rMS-RPBEl gives the (101) surface of Ta4Mo in I4/mmm (9.5 Å film) a work function Φ of 3.5 eV.
HSE predicts that a (100) film of RuZn3 (about 7 Å thick) has a work function Φ of 4.2 eV.
r2SCAN+SOC predicts that As_Te in a sheet of Hf2S3Te (substituted fraction x = 1/6) has a work function Φ of 5.6 eV.
HSEsol+SOC predicts that the Zn2AuMg(100) surface in #119 (slab thickness = 6.1 Å) (remark: doubtful) has a work function Φ of 4.1 eV.